Calculated properties

[PBEsol] Mn3RhN (P-4m2), nickel-on-rhodium substitution, 1 of 8 replaced: density of states N(E) averaged over approximately EF ± 0.4 eV = 0.780 states/eV per atom, spin polarization ratio near the Fermi energy = -0.98 %, total spin magnetic moment of the cell = 0.233 μB, largest single-site spin moment (m_max) = 2.291 μB
[r2SCAN] Mo3InS3 (P63/m), (0001) surface, 4.4 Å film: mean nearest-neighbour (NN) spacing = 2.468 Å, z_max − z_min of the slab's atomic positions = 2.288 Å, minimum interatomic distance = 2.411 Å
[r2SCAN+SOC] La6CoTe2 (P31m), strontium-on-lanthanum substitution (13-fold site), 1 of 18 replaced: density of states N(E) averaged over approximately EF ± 0.4 eV = 1.018 states/eV per atom
[HSE06] Sr3NiAu (C2/m), (110) slab, slab thickness = 12.0 Å (remark: doubtful: it includes the strain energy of another functional's geometry): surface energy per unit area = 0.59 J m⁻²
[HSE06] Sr2CdO3 (Immm), (100) slab, slab thickness = 10.6 Å: calculated lowest direct bandgap = 2.054 eV
[PET-MAD-S 1.6 (machine-learned potential)] Ti2Pd2In (P4/mbm): stiffness matrix element C44 = 58.54 GPa, Poisson's ratio (Hill) = 0.332, vL (polycrystal) = 4.948 km/s, aggregate shear-wave velocity VS = 2.481 km/s, Debye temperature from elastic constants = 322.4 K
[LDA] L12 Fe3Ga, tungsten-on-iron substitution, 1 of 24 replaced: density of states N(E) averaged over approximately EF ± 0.4 eV = 0.852 states/eV per atom, spin polarization ratio near the Fermi energy = -25.38 %, total spin magnetic moment of the cell = 48.32 μB, largest single-site spin moment (m_max) = 2.274 μB
[HISS+SOC] Pb2Sn2HgS5 (Cm), (010) surface, 6.2 Å film: EA = 4.20 eV
[HSE06] BaAg2GaGe (P4/nmm), (100) slab, slab thickness = 9.1 Å: calculated band gap = 0.00 eV
[WC] Hf2Pt2GaBi (I-42d), (110) slab, slab thickness = 6.7 Å (remark: doubtful: it includes the strain energy of another functional's geometry): surface energy per unit area = 1.79 J m⁻²
[PBEsol] NbTeBr3 (P2/c): calculated largest energy gap near the Fermi level = 0.516 eV, calculated energy gap between occupied and unoccupied states = 0.516 eV
[r2SCAN] PtTeSe4, neutral selenium vacancy (next to 1 Pt and 2 Te) in a sheet, periodic cell with 36 atoms: distance between the outermost atomic planes = 3.510 Å, average outward relaxation of the first-neighbor shell around the defect = -0.143 Å, largest displacement magnitude among host-lattice atoms = 0.794 Å